r2SCAN+U+rVV10 predicts that CrWF7 (P-1) has a largest atomic moment of 2.44 μB, a magnetisation of 0.00 T and a lead of parallel spins over the best other order of -7 meV per magnetic atom. DFT (r2SCAN) gives V₂Mn₂Fe₂GeSi₄ (Ibam) a largest atomic moment of 2.25 μB, a magnetisation of 0.00 T, a size of the spin polarisation at Fermi level of 0.00 % and a lead of parallel spins over the best other order of -8 meV per magnetic atom. DFT (r2SCAN) predicts that VMn2Pd3 (Amm2) (remark: the magnetic order is undecided) has a largest atomic moment of 3.98 μB, a magnetisation of 0.00 T and a size of the spin polarisation at Fermi level of 0.00 %. DFT (r2SCAN) gives Mn2Ti3N5 (P4/mmm) a largest atomic moment of 3.49 μB, a magnetisation of 0.00 T, a size of the spin polarisation at Fermi level of 0.00 % and a lead of parallel spins over the best other order of -66 meV per magnetic atom. DFT (r2SCAN) gives Ti₂RuO (P4/nmm) a largest atomic moment of 0.38 μB, a magnetisation of 0.00 T and a size of the spin polarisation at Fermi level of 0.00 %. DFT (r2SCAN) gives Zr₄VMn₆Si (P3̄m1) a largest atomic moment of 3.19 μB, a magnetisation of 0.69 T and a size of the spin polarisation at Fermi level of 40 %. DFT (r2SCAN) predicts that CdCo₃S₄ (P4̄3m) has a largest atomic moment of 2.32 μB, a magnetisation of 0.00 T and a lead of parallel spins over the best other order of -133 meV per magnetic atom. DFT (r2SCAN) predicts that K₂Cu₄Fe₂S₅ (Cmmm) has a largest atomic moment of 3.05 μB, a magnetisation of 0.00 T, a size of the spin polarisation at Fermi level of 0.00 % and a lead of parallel spins over the best other order of -104 meV per magnetic atom. DFT (r2SCAN) gives WFe (P6₃/mmc) a largest atomic moment of 2.42 μB, a magnetisation of 0.00 T, a size of the spin polarisation at Fermi level of 0.00 % and a lead of parallel spins over the best other order of -10 meV per magnetic atom. DFT (r2SCAN) gives SmCrO₃ (samarium orthochromite) (Pnma) (remark: 4f moments left out) a largest atomic moment of 2.34 μB, a magnetisation of 0.00 T and a lead of parallel spins over the best other order of -48 meV per magnetic atom. r2SCAN+rVV10 gives Co₂Al₂S₅ (Pc) a largest atomic moment of 2.23 μB, a magnetisation of 0.00 T and a lead of parallel spins over the best other order of -173 meV per magnetic atom. DFT (r2SCAN) gives MnTaO₄ (I4₁md) a largest atomic moment of 3.32 μB, a magnetisation of 0.70 T and a lead of parallel spins over the best other order of 10.9 meV per magnetic atom. r2SCAN+rVV10 predicts that FeInSe₃ (P3m1) has a largest atomic moment of 3.44 μB, a magnetisation of 0.00 T and a lead of parallel spins over the best other order of -362.2 meV per magnetic atom. r2SCAN+rVV10 gives Mn₅PtAs₂ (P4̄m2) (remark: the magnetic order is undecided) a largest atomic moment of 4.03 μB, a magnetisation of 0.00 T, a size of the spin polarisation at Fermi level of 0.00 % and a lead of parallel spins over the best other order of -150 meV per magnetic atom. DFT (r2SCAN) gives Cu₂ZrTiO₆ (C2/c) a largest atomic moment of 0.66 μB, a magnetisation of 0.00 T and a lead of parallel spins over the best other order of -7.7 meV per magnetic atom. DFT (r2SCAN) predicts that Ru₃Ge₂ (Pnma) has a largest atomic moment of 0.69 μB, a magnetisation of 0.26 T, a size of the spin polarisation at Fermi level of 28 % and a lead of parallel spins over the best other order of 13 meV per magnetic atom.